Calculated properties

DFT (PBEsol) run on RbN3 (space group R-3m, #166) finished: static relative permittivity = 4.5
DFT (PBEsol) run on Cd2TiSnO6 (space group R3) finished: static relative permittivity = 17.5
DFT (PBEsol) run on half-Heusler TiNiGe (space group F-43m) finished: static relative permittivity = 27.8
DFT (PBE) run on cubic CdTe (remark: doubtful) finished: static relative permittivity = 13.3; vs expt.: static permittivity = 10.2 (zincblende, 300 K)
DFT (PBEsol) run on Ba3Al3Si2GeH3 (space group R3, #146) (remark: doubtful) finished: static relative permittivity = 20.1
DFT (PBEsol) run on YScIn2N4 (space group R3m, #160) finished: static relative permittivity = 43.9